Sc$_{3}$CuGa$_{3}$Ge$_{2}$ (P-62m, hexagonal) by r²SCAN => wavelength (dip in reflectance) 520 nm, reflectance (dip in reflectance) 51 %